Computed values

| Crystal | Symmetry | System | Theory | Remark | Result |
|---|---|---|---|---|---|
| cubic Sc2O3 | Ia-3 | Er on Sc's site, on the 24d site with 6 O neighbours at a mean 2.12 Å | DD-RSH-CAM | this charge state isn't settled | nearest-neighbor Er-O distance (charge state +2) 2.16 angstrom; Er displacement from the ideal lattice site, charge state +2 0.17 angstrom; nearest-neighbor Er-O distance (charge state +1) 2.17 angstrom; Er displacement from the ideal lattice site, charge state +1 0.02 angstrom; nearest-neighbor Er-O distance (charge state 0) 2.18 angstrom; Er displacement from the ideal lattice site, charge state 0 0.03 angstrom |
| protonolysis channel of the gas-phase TiCl4 + CH3C(O)OH reaction leading to Ti(CH3C(O)O)Cl3 + HCl | - | - | ωB97M-V//ωB97X-D3(BJ) | this method missed its lab check on transition metals' reaction enthalpies | molar reaction enthalpy ΔrH at T = 298 K 2.5 kJ mol⁻¹; ΔrG(100 °C, 1 bar) 7.4 kJ mol⁻¹; ΔrG(200 °C, 1 bar) 9.1 kJ mol⁻¹; ΔrG(300 °C, 1 bar) 10.8 kJ mol⁻¹; ΔrG(400 °C, 1 bar) 12.5 kJ mol⁻¹ |
| a-InGaZnO (In:Ga:Zn = 1:1:4) | - | Ga atom (bonded to 4 O; 3.71 Å from the defect) at interstitial H (charge +1; as a hydroxyl; nearest metals Zn at 2.4 Å, Zn at 2.4 Å, Zn at 2.4 Å, Zn at 2.6 Å and In at 2.7 Å) | DFT (r2SCAN) | not checked against measurements; a learned potential made the glass; includes a lasting rearrangement of the glass; without the cell's charged background, about 0.2 eV higher per unit of positive charge; with the core hole its sign may differ | initial-state ΔBE(Ga 1s) vs. the Ga mean in the defect-free film 0.34 eV; ΔEB(Ga 1s, initial state) with respect to the same site in the defect-free cell 0.10 eV |
| gas-phase protolysis MnCp2 + CH3C(O)OH → Mn(CH3C(O)O)Cp + CpH | - | - | transition-state theory with Eckart tunneling on PBE0-D3(BJ)//ωB97X-D3(BJ) | the same calculation in ωB97M-V missed its lab check on rates; a ground state's spin is unsure | log10 of the bimolecular rate constant in cm³/(molecule·s) at 100 °C (high-pressure limit) -12.5; log10 of the bimolecular rate constant in cm³/(molecule·s) at 200 °C (high-pressure limit) -12.9; log10 of the bimolecular rate constant in cm³/(molecule·s) at 300 °C (high-pressure limit) -13.2; log10 of the bimolecular rate constant in cm³/(molecule·s) at 400 °C (high-pressure limit) -13.3 |
| SiH3 on Ru/Si-terminated RuSi(110) (CsCl type) with 14.4 Si/nm² precoverage | - | simulation cell of 0.97 nm² in the surface plane | RPBE//rev-vdW-DF2 | the same calculation in rev-vdW-DF2 missed its lab check on clean surfaces; the surface itself rearranges | E_f (vs. SiH4(g), H2(g)) -0.21 eV; adsorption energy difference from the bare surface (positive if weaker) 0.61 eV |
| amorphous SiO2 on an amorphous InGaZnO4 substrate | - | added N atom (bonded to 1 O at 1.47 Å, 1 Si at 1.78 Å, 1 Zn at 1.91 Å and 1 In at 2.28 Å; 0.3 Å into the amorphous InGaZnO4 from the interface) at an O vacancy with added N (charge +1; 0.3 Å into the amorphous InGaZnO4 from the interface) in a stack | r2SCAN ΔSCF on HSE06 geometries | atoms' shifts narrowly missed their lab check; one small model of the interface; includes a wider rearrangement of the stack | N 1s core-level binding energy referenced to the a-InGaZnO4 VBM (calibrated against one experimental line) 397.28 eV |
| amorphous In-Ga-Zn oxide (In:Ga:Zn = 1:3:2) | - | O atom (bonded to 1 In and 2 Zn at 1.89 to 2.04 Å), defect-free, quenched sample 8 | HSE06 on r2SCAN geometries | such values missed their lab check; a learned potential made the glass | C_Q (e²qQ/h) of ¹⁷O 5.76 MHz |
| amorphous In-Ga-Zn oxide (In:Ga:Zn = 3:2:1) | - | O atom (neighbours Ga at 1.81 Å (which has 4 O), In at 2.07 Å (5 O), In at 2.13 Å (6 O); 3.73 Å from the defect) at an O vacancy (charge 0; the missing O was bonded to 2 In, 1 Ga and 1 Zn; nearest metals Ga at 1.5 Å, In at 2.1 Å, In at 2.6 Å, Zn at 2.9 Å and Zn at 3.0 Å) | LAK with a full core hole on r2SCAN geometries | such values missed their lab check; a learned potential made the glass | O K-edge XANES onset shift (same atom, with defect minus without) -0.28 eV; O K-edge NEXAFS centroid shift referenced to the same atom without the defect 0.21 eV |
| reaction Ti(N(CH3)2)2Cl2* → Ti(N(CH3)2)2Cl* + Cl* on Al-terminated γ-TiAl(110) precovered with 7.3 CH3 per nm² | - | simulation cell of 1.37 nm² in the surface plane | harmonic transition-state theory on optB88-vdW//rev-vdW-DF2 | the same calculation in rev-vdW-DF2 missed its lab check on clean surfaces' barriers; the surface itself rearranges; the layer rearranges into a lower form than its reference; an adsorbed state may be short-lived; the barrier may be far too high, as the path may not begin at the reactant's lowest pose; counts from the reactant's rearranged layer; may be too fast, as any rise to the separated fragments isn't counted | base-10 logarithm of the forward reaction rate constant in s⁻¹ at 200 °C 2.8; base-10 logarithm of the forward reaction rate constant in s⁻¹ at 300 °C 4.3; base-10 logarithm of the forward reaction rate constant in s⁻¹ at 400 °C 5.4 |
| amorphous indium zinc oxide with an atomic In:Zn ratio of 1:2 | - | O atom (bonded to 2 In and 2 Zn at 1.99 to 2.16 Å) (the higher in coupling of 2 such), undefected host, quenched structure no. 3 | HSE06 on r2SCAN geometries | such values missed their lab check; a learned potential made the glass | C_Q (e²qQ/h) of ¹⁷O 2.60 MHz |
| amorphous InGaZnO4 | - | reaction In-O + NH3 → In-NH2 + H-O of one molecule with one In-O bond, at one 2.14 Å bond picked as typical, with the attacked In bonded to 6 O, and the leaving O to 1 Ga and 2 In at angles of 120° and 131° to the bond | rev-vdW-DF2 on r2SCAN+rVV10 geometries | the same calculation in r2SCAN+rVV10 missed its lab check on reaction energies; a learned potential made the glass; other bonds change too; the search is unsure in glasses with a metal | energy of reaction from the separated gas molecule and glass, negative when energetically favored 1.65 eV |
| wurtzite AlN | P63mc | Be on Al's site next to S on N's site, charge +1, spin 1/2, about Cs symmetry, nucleus: Al with 4 N at 1.89 to 1.90 Å, 2.85 Å from the atom with the most spin | r2SCAN on HSE06 geometries | the isotropic part lacks core polarization | ²⁷Al isotropic hyperfine coupling constant 6.96 MHz; ²⁷Al dipolar hyperfine coupling b (A∥ = a_iso + 2b) 0.40 MHz |
| bare Pd(111) | - | Cl atom (in Cl3Si; bonded to Si, and to Pd of the surface) of reacted Si2Cl6 (split into Cl3Si (on Pd), 2 × Cl (on Pd) and ClSi (on Pd)), coverage 0.95 per nm² | PBEsol ΔSCF on r2SCAN+rVV10 geometries | its lab check passed, but had no case like this; other products may be lower | Cl 2p3/2 binding energy (referenced to the Fermi level, calibrated to one measured line) 198.24 eV |
| otherwise H-covered Si(001)-2×1 | - | reaction Si2Cl6(g) → SiCl3* + SiCl3* (dissociative adsorption) at neighbouring atoms of two dimers in one row (bare Si and bare Si), 2.36 nm² cell | rev-vdW-DF2//r2SCAN+rVV10 | not checked against measurements | energy of the product relative to the separated reactants -2.97 eV |
| trigonal W2C (ditungsten carbide) | #162 | V_C–O complex, energetically preferred site on the C sublattice | DFT (r2SCAN) | not checked against measurements; includes the vacancy's move to another kind of site | log₁₀ cv for 50% O trapping at 100 °C (cv in vacancies per host atom) -9.9; log₁₀ cv for 50% O trapping at 400 °C (cv in vacancies per host atom) -5.7; log₁₀ cv for 50% O trapping at 800 °C (cv in vacancies per host atom) -3.7 |
| hexagonal lanthanum oxide | - | point defect Y_La, charge state -1, total spin 1/2, point group approx. Cs | r2SCAN on HSE06 geometries | the defect's images may have set the spin's place | sum of La atomic spin populations 0.48 electrons; sum of O atomic spin populations 0.46 electrons; sum of Y atomic spin populations 0.06 electrons |
| a Ga vacancy near the interface of Al2O3 on As-terminated In0.5Ga0.5As(001) | - | 5.4 Å into the In0.5Ga0.5As from interface 2, the lower As-terminated (001) face of In0.5Ga0.5As against Al2O3, at a site bonded to 4 As | hybrid DFT (HSE06) | one site in one model; one charge is only metastable; the defect moves or rebonds away from this site; includes a wider rearrangement of the stack; this method missed its lab check; includes rebonding | mass-weighted displacement ΔQ between charge states -1 and -3 33.9 amu^½ Å |
| (111) face of bare nickel | - | ordered monolayer of the amine C18H39N (R-NH2 → RNH2*, R = octadecyl), surface density 4.81 molecules per nm², 1 in each cell | optB88-vdW on rev-vdW-DF2 geometries | this kind of calculation missed its lab check; such changes were mostly too negative; noisy by about 0.05 eV | work function change upon coating -3.10 eV |
| cubic BN (boron nitride) | #216 | S interstitial migration, path: the lowest for long-range travel, charge +2 | DFT (r2SCAN) | a change of spin could lower the barrier; not checked against measurements | activation energy for migration 4.87 eV |
| aqueous conversion of [Sn(CH2N5)(OH)(H2O)2] (distorted seesaw, singlet, ligand bound by 1 ring N) to [Sn(CH2N5)(OH)(H2O)] (trigonal pyramidal, singlet, ligand bound by 1 ring N) | - | balanced by liquid water; ligand, in any protonation state: 5-aminotetrazolate | LC-ωPBE-D3(BJ)/SMD//B3LYP-D4 with no outer waters | not checked against measurements | change in standard Gibbs free energy at 25 °C -6.3 kJ mol⁻¹ |
| gaseous Co(iPr-amd)2 | - | name: bis(N,N'-diisopropylacetamidinato)cobalt | ωB97M-V without VV10//ωB97X-D3(BJ) | not checked against measurements | static isotropic electronic polarizability α_iso 38.3 Å3 |
| near-interface arsenic vacancy in the Al2O3/In-terminated InAs(001) stack | - | 5.1 Å into the InAs from interface 1, the upper cation-terminated (001) face of InAs against Al2O3, site bonded to 4 In | hybrid DFT (HSE06) | one site in one model; one charge is only metastable; the defect moves or rebonds away from this site; this method missed its lab check; includes rebonding | mass-weighted displacement ΔQ between charge states -1 and -3 22.4 amu^½ Å |
| a-InGaZnO (In:Ga:Zn = 2:1:3) | - | In atom (bonded to 6 O; 3.31 Å from the defect) at interstitial H (charge -1; as H on metal; nearest metals Zn at 1.7 Å, Zn at 1.9 Å, Zn at 2.5 Å, Zn at 2.8 Å and Zn at 3.1 Å) | LAK on r2SCAN geometries | such values missed their lab check, which had only other elements; a learned potential made the glass; usually not the lowest form at this charge; includes a lasting rearrangement of the glass | ¹¹⁵In nuclear quadrupole coupling constant (C_Q) -116 MHz |
| clean diamond(001)-2×1 slab | - | neutral N atom on C's site, 1.01 nm² slab cell | HSE06-D3(BJ)//r2SCAN+rVV10 | r2SCAN+rVV10 missed its lab check; a carrier lies partly on the slab's underside; includes a rearrangement of the surface; its electronic state is in doubt; the reference's carrier lies at the surface, so it depends on that one's depth | segregation energy from layer 9 to the surface layer, negative if favorable -4.10 eV; segregation energy to the 2nd atomic layer from the 9th (negative = energetically favored) -1.43 eV; layer-9-to-layer-3 segregation energy, inter-row position, negative values favour segregation -0.52 eV; segregation energy from layer 9 to layer 4 (between dimer rows), negative if favorable -0.53 eV; segregation energy from the ninth to the fourth atomic layer (under a dimer row), negative if favourable -1.21 eV; segregation energy from layer 9 to layer 6, negative if favorable -0.37 eV |